* ligand dissociation step Al(N(CH₃)₂)F₂_ads → AlF₂_ads + N(CH₃)₂_ads on the Al-terminated NiAl(100) slab: rev-vdW-DF2 (remark: this method missed its lab check) forward barrier E_a,fwd, referenced to the adsorbed reactant 0.86 eV, energy of the activated complex relative to the reactant in the gas phase -2.22 eV
* gaseous SiEtCl3, name: trichloro(ethyl)silane: binary-encounter-Bethe (BEB) theory on G0W0 levels//ωB97X-D3(BJ) (remark: not checked against measurements) Maxwell-averaged electron ionisation rate coefficient ⟨σv⟩ at T_e = 2 eV 2.6e-16 m³/s, Maxwell-averaged electron ionisation rate coefficient ⟨σv⟩ at T_e = 3 eV 2.8e-15 m³/s, Maxwell-averaged electron ionisation rate coefficient ⟨σv⟩ at T_e = 5 eV 2.2e-14 m³/s, Maxwell-averaged electron ionisation rate coefficient ⟨σv⟩ at T_e = 10 eV 1.2e-13 m³/s
* Nb(CH3)3Cl2 adsorbed on Si-terminated NbSi2(10-12) precovered with 7.8 Cl per nm², 1.53 nm² cell: rev-vdW-DF2 (remark: this method missed its lab check on clean surfaces; the surface itself rearranges; an adsorbed state may be short-lived; the layer has a lower arrangement that the search missed) adsorption energy ΔE_ads (exothermic negative) -0.47 eV
* N on O's site with added F near the interface of amorphous SiO2 on amorphous InGaZnO4, 6.5 Å into the amorphous InGaZnO4 from interface 1: DFT-r2SCAN (remark: one site in one model; includes a wider rearrangement of the stack; a lower state of another sort isn't counted; an unsure charge correction; not checked against measurements) fluorine binding energy (positive when bound, relative to the free atom) for a charge-conserving reaction at q = +5 0.46 eV, energy gain on capture of a free F atom (positive if bound), Fermi level at the a-InGaZnO₄ valence band maximum 2.80 eV, E_bind of F (isolated-atom reference, positive = stable against loss of the atom), E_F at mid-gap of amorphous InGaZnO₄ 3.56 eV
* ZnO in the NaCl (B1) structure containing 8.33% sodium and 8.33% gallium on the metal sites, σ = 0, single SQS configuration, Zn₄₀Na₄Ga₄O₄₈: r²SCAN+rVV10 mean q_B(Zn) 1.33 e, mean q_B(Ga) 1.96 e, mean q_B(Na) 0.85 e, mean q_B(O) -1.34 e
* bixbyite In₂O₃, interstitial C atom (Cᵢ), charge state +4: DFT-PBEsol C self-force constant along the softest principal axis 20.3 eV/Å², on-site force constant of C along the intermediate principal axis 69.3 eV/Å², on-site IFC of C (stiffest axis) 72.8 eV/Å²
* organosilicate glass (SiCOH) with one methyl group to three Si (modelled as Si30C10O55H30), reaction Si-O + H2S → Si-SH + H-O of one molecule with one Si-O bond, at one 1.63 Å bond picked for a low product, with the attacked Si bonded to 3 O and 1 C, and the leaving O to 2 Si at an angle of 151° to the bond: PBE0-D3(BJ) on r²SCAN+rVV10 geometries (remark: not checked against measurements; the glass is a bond-switching model) initial-state energy (molecule next to the bond) referenced to the free gas and the bare glass 0.03 eV
* amorphous In-Zn oxide (In:Zn = 1:5), Zn atom (with a share of the trapped electrons; neighbours O at 2.05, 2.08 and 2.34 Å; H at 2.16 Å; nearest metal Zn at 2.52 Å; 1.7 Å from the defect) at an O vacancy holding one H (charge -1; as H on metal; the missing O was bonded to 1 In and 3 Zn; nearest metals Zn at 1.7 Å, Zn at 1.9 Å, In at 2.1 Å, Zn at 2.6 Å and Zn at 2.9 Å): HSE06 on r²SCAN geometries (remark: such values missed their lab check; a learned potential made the glass; it may ionize in a larger cell; metals trap two of the electrons, and in HSE06 such forms are almost never as stable as charge +1; the sign means little, as η is near 1) electric quadrupole interaction constant C_Q(⁶⁷Zn) -20.8 MHz, electric-field-gradient (EFG) asymmetry η 0.83
* corundum (Al₂O₃), interstitial Mo atom (Moᵢ), charge +2, spin 1, about S6 symmetry, nucleus: O with 4 Al at 1.86 to 1.99 Å, 3.3 Å from the atom with the most spin, mean of 6 alike: DFT-HSE06 isotropic part of the ¹⁷O hyperfine tensor 0.41 MHz, axial component of the ¹⁷O hyperfine tensor, (A∥ − A_iso)/2 -0.23 MHz, ¹⁷O C_Q 2.38 MHz, EFG asymmetry (V_xx − V_yy)/V_zz 0.26, N↑ − N↓ in the atom's Voronoi cell 0.002 electrons
* rutile TiO2 with 2 Ga for Ti and 1 Mo for Ti in 16 formula units, lowest arrangement found, stress-free, space group Cm: DD-PBE0 on r²SCAN+rVV10 geometries (remark: not checked against measurements) calculated VBM–CBM gap 2.80 eV
* zircon (ZrSiO₄), N replacing O next to an O vacancy defect (N_O–v_O), charge 0, spin 1/2, about Cs symmetry, nucleus: O with 1 Si at 1.63 Å and 2 Zr at 2.16 to 2.24 Å, 3.54 Å from the atom with the most spin, mean of 2 alike: PBEsol on HSE06 geometries (remark: this charge is never the stable one) isotropic part of the ¹⁷O hyperfine tensor -4.70 MHz, axial component of the ¹⁷O hyperfine tensor, (A∥ − A_iso)/2 -2.43 MHz, ¹⁷O C_Q -2.29 MHz, N↑ − N↓ in the atom's Voronoi cell 0.030 electrons
* CO₂ adsorbed on Rh(211) with a precoverage of 9.4 CO nm⁻², 1.07 nm² of surface per periodic cell: rev-vdW-DF2 d(O–C) in the adsorbate 1.17 Å
* an extra F atom in amorphous TaC, mean over cells, without zero-point energy: RPBE on rescaled r²SCAN geometries (remark: not checked against measurements; the glass itself settled at a site, which makes this unsure; a most stable site has a host atom moved to another place, and a lower one may have been missed; a site's energy may be too low, if the glass itself settled; a learned potential made the glass) solution energy E_sol at the lowest-energy site (per atom, referenced to F₂ gas) -3.39 eV
* amorphous HfO2 with 6.7 F per nm², C atom (bonded to 3 H and In; C-In 2.14 Å) of intact adsorbed InMe3, coverage 0.84 per nm²: HSE06 ΔSCF on r²SCAN+rVV10 geometries (remark: its lab check passed, but had no case like this; one small patch, and a learned potential made the glass; the surface is metastable, as it has a lower form) C 1s binding energy (referenced to the vacuum level of the adsorbate-free surface, calibrated to one measured line) 288.91 eV
* cluster-model (Si10, H-capped, (111)-like) corner SiF-Si bond under oxidation by HO₂⁻ in aqueous solution, stepwise oxidation mechanism, 3 additional explicit waters, etchant concentration 1 mol/L: B3LYP-D4/C-PCM (remark: this method missed its lab check) ΔG at 25 °C from the lower to the upper of the two points defining the ωB97M-V barrier 43.8 kJ/mol
* amorphous In-Ga oxide (In:Ga = 1:5), O atom (bonded to 1 In and 2 Ga; 2.38 Å from the defect) at interstitial H (charge -1; as H on metal; nearest metals Ga at 1.5 Å, In at 2.5 Å, Ga at 2.8 Å, Ga at 2.9 Å and Ga at 3.2 Å): LAK on r²SCAN geometries (remark: such values missed their lab check; a learned potential made the glass; usually not the lowest form at this charge) electric quadrupole coupling constant C_Q of the O-17 nucleus -4.80 MHz
* amorphous gallium zinc oxide with an atomic Ga:Zn ratio of 1:1, O atom (neighbours Ga at 1.81 Å (which has 5 O), Ga at 1.84 Å (4 O), Zn at 2.06 Å (4 O)), undefected host, quenched structure no. 3: r²SCAN ΔSCF (remark: not checked against measurements; a learned potential made the glass) oxygen 1s core-level binding energy minus its mean value in the film without defects -0.50 eV
* rhombohedral Bi₂Te₃ (space group R3̄m), Sn replacing Te (Sn_Te), at the 6c lattice site, which has 3 bismuth and 2 tellurium atoms as neighbours (mean distance 3.36 Å): r²SCAN+rVV10 with HSE06 band edges (remark: a lower state may be missing; a further charge may be stable; this method missed its lab check) lowest thermodynamically stable charge state -2 e
* gaseous SnMe3, name: trimethyltin: binary-encounter-Bethe (BEB) theory on Hartree-Fock orbitals with an ωB97M-V threshold (remark: this method missed its lab check) peak total electron-impact ionisation cross-section 13.4 Å²
* ScAl₃ (space group Pm3̄m), L1_2 structure, at 8 GPa hydrostatic pressure, uniaxial tension along [111], other stresses relaxed, stress and strain measured from the pressurized state: DFT-r2SCAN minimum phonon frequency over q-points commensurate with a small supercell at a tensile strain of 17.5% (excluding acoustic modes at Γ, imaginary given as negative) 0.64 THz
* monoclinic ZrO₂, Pt replacing Zr (Pt_Zr), charge -3, spin 1/2, about C1 symmetry, nucleus: O with 4 Zr at 2.10 to 2.30 Å, 4.63 Å from the atom with the most spin: r²SCAN on HSE06 geometries (remark: this charge is never the stable one; in a test radical the isotropic part was over 25% off the all-electron value) isotropic part of the ¹⁷O hyperfine tensor -5.30 MHz, axial component of the ¹⁷O hyperfine tensor, (A∥ − A_iso)/2 -1.33 MHz
* bare (001) face of tetragonal W₂N adopting the β-Mo₂N structure, ordered monolayer of the amine C4H11N (R-NH2 → RNH2*, R = butyl): r²SCAN+rVV10 on rev-vdW-DF2 geometries (remark: not checked against measurements; the uncoated surface has a lower, rebuilt form; a small difference, which magnifies errors) ΔE per added molecule (3.64 → 5.46 molecules/nm², ΔE < 0 favorable) -1.5 eV
* amorphous 2:1:3 indium-gallium-zinc oxide, O atom (neighbours Zn at 1.93 Å (which has 4 O), Zn at 2.01 Å (3 O), Ga at 2.02 Å (4 O), Zn at 2.02 Å (4 O); 2.64 Å from the defect) at an O vacancy (charge 0; the missing O was bonded to 2 In, 1 Ga and 1 Zn; nearest metals In at 1.7 Å, Zn at 1.9 Å, Ga at 2.1 Å, In at 2.7 Å and Zn at 3.7 Å): DFT-r2SCAN (remark: not checked against measurements; a learned potential made the glass; with the core hole its sign may differ) initial-state O 1s core-level shift (CLS) from the mean O binding energy in the defect-free film 0.29 eV, initial-state O 1s core-level binding energy shift relative to the same atom in the defect-free structure 0.42 eV
* clean Ge(111)-2×2 with adatoms, reaction SiH3CH3(g) → SiH3* + CH3* (dissociative adsorption; SiH3 goes to the Ge rest atom and CH3 to the Ge adatom) at an adatom and the nearest rest atom (bare Ge and bare Ge), 1.66 nm² cell: transition-state theory on rev-vdW-DF2//r²SCAN+rVV10 (remark: r2SCAN+rVV10 missed its lab check on barriers) base-10 logarithm of the per-site rate (s⁻¹, per free site) of barrier crossing from the gas at 1 Torr and 300 °C -11.2, base-10 logarithm of the per-site rate (s⁻¹, per free site) of barrier crossing from the gas at 1 Torr and 400 °C -9.3, base-10 logarithm of the per-site rate (s⁻¹, per free site) of barrier crossing from the gas at 1 Torr and 500 °C -7.9, log10 of the rate constant in s⁻¹ from the adsorbed state at 300 °C -3.8, log10 of the rate constant in s⁻¹ from the adsorbed state at 400 °C -1.6, log10 of the rate constant in s⁻¹ from the adsorbed state at 500 °C 0.0